| Formula | Case | Functional | Remark | N 1s binding energy shift relative to N bonded to 3 Si in gas-phase SiH$_{3}$(NSi$_{2}$H$_{6}$) [eV] |
|---|---|---|---|---|
| fluorinated monoclinic HfO$_{2}$(001) surface with 7.6 bridging F atoms per nm² | N atom (in H6NSi2; bonded to 2 Si, and to Hf of the surface) of reacted trisilylamine (split into H6NSi2 (on Hf) and SiH3 (on O)), coverage 0.95 per nm² | PBEsol ΔSCF on r2SCAN+rVV10 geometries | not checked against measurements; one of several forms of this termination; the surface is metastable, as it has a lower form; other products may be lower | -1.55 |